First-principles data

Compound, Space group, System, Functional, Result
Al2CTe, I-42d, at 600 K, r2SCAN, 50% quantile of the κL-weighted phonon frequency distribution 65 1/cm; 90% quantile of the κL-weighted phonon frequency distribution 216 1/cm
Ca2SnGeN4, No. 31, -, r2SCAN, highest LO frequency of the IR-active modes 793 1/cm
Ca(VO)2(PO4)2, Fdd2, at 300 K, r2SCAN+U, 50% quantile of the κL-weighted phonon frequency distribution 76 1/cm; 90% quantile of the κL-weighted phonon frequency distribution 269 1/cm
cadmium telluride, No. 181, -, HSE06+SOC, intrinsic S at 600 K -416 uV/K; intrinsic S at 900 K -280 uV/K
Cs2Cu3HfF12, No. 166, -, r2SCAN, hull distance 1 meV atom⁻¹; cohesive energy 4.44 eV/atom; mass density 4.75 g cm⁻³; formation enthalpy with spin-orbit coupling -2.774 eV/atom
SrGeOSe2, P212121, at 300 K, r2SCAN, 50% thermal conductivity accumulation frequency at 100 nm grain size 44 1/cm; 90% thermal conductivity accumulation frequency at 100 nm grain size 228 1/cm
K2PtC2, No. 164, -, HSE06, electronic dielectric constant 5.50; refractive index (RI) 2.34; n_max − n_min 1.420; electronic zero-frequency reflectivity R(0) 0.162; electronic polarizability αe 17.0 Å³ per formula unit
Cs4CuAgAs2, No. 12, -, r2SCAN+rVV10, specific heat at constant volume at 298 K 0.229 J/(g K)
HfVBr6, No. 162, for T = 300 K, r2SCAN+U+rVV10, lattice thermal conductivity along the a axis within a single 100 nm grain 0.49 W/mK; lattice thermal conductivity κL of an individual 100 nm crystallite along the b axis 0.49 W/mK; lattice thermal conductivity along the c axis within a single 100 nm grain 4.8 W/mK
Zn2In2S5, No. 160, -, r2SCAN and r2SCAN+rVV10, static dielectric constant ε0 12.3
Sr(PF6)F, P-1, electrons, r2SCAN+SOC, peak relaxation-time-normalized power factor at 300 K 3.3 ×10¹⁰ W/(m K² s); peak relaxation-time-normalized power factor at 600 K 9.1 ×10¹⁰ W/(m K² s); peak relaxation-time-normalized power factor at 900 K 16 ×10¹⁰ W/(m K² s)
Cs2LiVS4, No. 70, electron transport, r2SCAN+SOC, peak relaxation-time-normalized power factor at 300 K 5.1 ×10¹⁰ W/(m K² s); peak relaxation-time-normalized power factor at 600 K 13 ×10¹⁰ W/(m K² s); peak relaxation-time-normalized power factor at 900 K 18 ×10¹⁰ W/(m K² s)